Calculated properties

Ag4AuGa3 (space group I4/mmm) by r²SCAN -> ħω_p (intraband, unscreened) 7.91 eV, minimum unscreened plasma energy over polarizations 6.86 eV, lowest plasmon energy 10.05 eV, −Re(ε)/Im(ε) at a wavelength of 633 nm 1.7, solar absorptance α_s (opaque) 18 %, visible light transmittance of a 10 nm film 25 %
MgCr2O(PO4)2 (space group Pnma) by r2SCAN+U -> m_e*[010] 7.0 m0, electron effective mass m_e* along the a direction 19 m0